pyrite-type PtN2 / DFT-r2SCAN / ω_LO,max 654 cm-1
orthorhombic LaYO3, La 3d5/2 core level / DFT-HSE06 / electron binding energy with the valence band edge E_v taken as zero 827.01 eV